a Si dangling bond (backed by two Si and one Ge) with added Cl near the interface of HfO2/SiO2 on Si0.5Ge0.5(001) strained to Si (0.6 Å from interface 1 into the Si0.5Ge0.5, whose upper (001) face abuts SiO2) was studied in HISS (remark: one site in one model; shallow levels aren't counted; a lower structure may be missing), where its charge state stable throughout the band gap of Si0.5Ge0.5 equals 0.00 e.